Simulation summary

formula; space group; system; functional; result
B1 NbC; -; (001) biaxial strain, ε_∥ = +1.6%, ε_⊥ = 0; revPBE; "DOS near E_F (about ±0.2 eV) 0.391 states/eV per atom; avg. Fermi velocity v_F 7.723 10⁵ m/s; strain energy per atom 12.24 meV atom⁻¹; mean in-plane stress (negative in compression) 10.73 GPa"
CuSn3; P4/mmm; -; r2SCAN; DOS near E_F (about ±0.2 eV) 0.437 states/eV per atom
fluorite-type PtSn2; -; ε_[111] = -1.5%, uniaxial; PBE; "DOS near E_F (about ±0.2 eV) 0.344 states/eV per atom; avg. Fermi velocity v_F 8.773 10⁵ m/s"
RhCuAl2; P4/mmm; -; LDA; "DOS near E_F (about ±0.2 eV) 0.294 states/eV per atom; avg. Fermi velocity v_F 7.160 10⁵ m/s"